At the r²SCAN level, SrMg₂Au₂Sn₂ [R3̄m, no. 166] shows a single-crystal elastic constant C11 of 131 GPa, a single-crystal elastic constant C12 of 42.0 GPa, a single-crystal elastic constant C13 of 24.9 GPa, a single-crystal elastic constant C33 of 77.4 GPa, a single-crystal elastic constant C44 of 19.8 GPa and a single-crystal elastic constant C14 of 18.6 GPa.
According to r2SCAN+rVV10, La₆SbAs₃Te₂ [C2/m, no. 12] has a single-crystal elastic constant C44 of 67.6 GPa, a single-crystal elastic constant C55 of 31.5 GPa, a single-crystal elastic constant C66 of 26.8 GPa, a single-crystal elastic constant C15 of 19.0 GPa, a single-crystal elastic constant C25 of -10.8 GPa and a single-crystal elastic constant C35 of -8.6 GPa.
According to r²SCAN, La₃GaSi [P2₁/m, no. 11] has a single-crystal elastic constant C11 of 109 GPa, a single-crystal elastic constant C12 of 34.0 GPa, a single-crystal elastic constant C13 of 35.1 GPa, a single-crystal elastic constant C22 of 95.5 GPa, a single-crystal elastic constant C23 of 39.8 GPa and a single-crystal elastic constant C33 of 27.5 GPa.
At the r²SCAN level, La₃Mg₃PtAu₂ [P6̄2m, no. 189] shows a single-crystal elastic constant C11 of 84.2 GPa, a single-crystal elastic constant C12 of 47.2 GPa, a single-crystal elastic constant C13 of 60.4 GPa, a single-crystal elastic constant C33 of 88.9 GPa and a single-crystal elastic constant C44 of 28.4 GPa.
At the r²SCAN level, NbV₂Mo₃ [P4/mmm, no. 123] shows a single-crystal elastic constant C11 of 388 GPa, a single-crystal elastic constant C12 of 152 GPa, a single-crystal elastic constant C13 of 153 GPa, a single-crystal elastic constant C33 of 396 GPa, a single-crystal elastic constant C44 of 40.9 GPa and a single-crystal elastic constant C66 of 40.2 GPa.
According to r²SCAN, MnGeO [Pmn2₁, no. 31] has a single-crystal elastic constant C11 of 156 GPa, a single-crystal elastic constant C12 of 43.3 GPa, a single-crystal elastic constant C13 of 72.1 GPa, a single-crystal elastic constant C22 of 170 GPa, a single-crystal elastic constant C23 of 51.8 GPa and a single-crystal elastic constant C33 of 174 GPa.
At the r²SCAN level, monazite-type PrVO₄ shows a single-crystal elastic constant C44 of 46.5 GPa, a single-crystal elastic constant C55 of 28.6 GPa, a single-crystal elastic constant C66 of 36.7 GPa, a single-crystal elastic constant C15 of 4.7 GPa, a single-crystal elastic constant C25 of -10.3 GPa and a single-crystal elastic constant C35 of -1.4 GPa.
According to r²SCAN, La₂Rh₄ZnGa₃ [P4̄m2, no. 115] has a single-crystal elastic constant C11 of 176 GPa, a single-crystal elastic constant C12 of 85.6 GPa, a single-crystal elastic constant C13 of 107 GPa, a single-crystal elastic constant C33 of 169 GPa, a single-crystal elastic constant C44 of 23.8 GPa and a single-crystal elastic constant C66 of 35.6 GPa.
At the r²SCAN level, Ta₄Ir₅Al [Pmmm, no. 47] shows a single-crystal elastic constant C44 of 129 GPa, a single-crystal elastic constant C55 of 61.6 GPa and a single-crystal elastic constant C66 of 130 GPa.
According to r²SCAN, Zr₃Co₂CuAl₃ [P6̄2m, no. 189] has a single-crystal elastic constant C11 of 242 GPa, a single-crystal elastic constant C12 of 64.0 GPa, a single-crystal elastic constant C13 of 104 GPa, a single-crystal elastic constant C33 of 203 GPa and a single-crystal elastic constant C44 of 113 GPa.
According to r²SCAN, Hf₄GaAsN₂ [P6̄m2, no. 187] has a single-crystal elastic constant C11 of 292 GPa, a single-crystal elastic constant C12 of 97.0 GPa, a single-crystal elastic constant C13 of 124 GPa, a single-crystal elastic constant C33 of 309 GPa and a single-crystal elastic constant C44 of 137 GPa.
According to r²SCAN, MgPd2Zn [P4/mmm] has a single-crystal elastic constant C11 of 201 GPa, a single-crystal elastic constant C12 of 75.4 GPa, a single-crystal elastic constant C13 of 110 GPa, a single-crystal elastic constant C33 of 149 GPa, a single-crystal elastic constant C44 of 77.1 GPa and a single-crystal elastic constant C66 of 53.5 GPa.
According to r²SCAN, PdAu₂Zn [I4/mmm, no. 139] has a single-crystal elastic constant C11 of 172 GPa, a single-crystal elastic constant C12 of 150 GPa, a single-crystal elastic constant C13 of 131 GPa, a single-crystal elastic constant C33 of 177 GPa, a single-crystal elastic constant C44 of 26.3 GPa and a single-crystal elastic constant C66 of 59.0 GPa.
At the r2SCAN+U level, Zn₂Mn(PO₄)₂ [P2₁/c, no. 14] shows a single-crystal elastic constant C11 of 164 GPa, a single-crystal elastic constant C12 of 78.8 GPa, a single-crystal elastic constant C13 of 59.9 GPa, a single-crystal elastic constant C22 of 124 GPa, a single-crystal elastic constant C23 of 60.3 GPa and a single-crystal elastic constant C33 of 81.6 GPa.
According to r²SCAN, SrMgO₂ [Pnma, no. 62] has a single-crystal elastic constant C11 of 167 GPa, a single-crystal elastic constant C12 of 47.6 GPa, a single-crystal elastic constant C13 of -13.5 GPa, a single-crystal elastic constant C22 of 215 GPa, a single-crystal elastic constant C23 of 52.3 GPa and a single-crystal elastic constant C33 of 109 GPa.
According to r2SCAN+rVV10, C₆H₈K₂O₈ [P2₁/c, no. 14] has a single-crystal elastic constant C44 of 23.9 GPa, a single-crystal elastic constant C55 of 20.4 GPa, a single-crystal elastic constant C66 of 14.0 GPa, a single-crystal elastic constant C15 of -4.5 GPa, a single-crystal elastic constant C25 of -1.0 GPa and a single-crystal elastic constant C35 of -11.8 GPa.